Formula  Symmetry  System  Method  Remark  Result
Al2CaSe4  Cccm, #66  neutral aluminum-on-selenium antisite (site 2 of 2), 28-atom cell  DSH  doubtful  computed largest gap near EF 1.704 eV
NiSb2Sn  P3m1, #156  -  PBEsol  -  lowest zone-centre optic mode frequency (negative when imaginary) 30.28 1/cm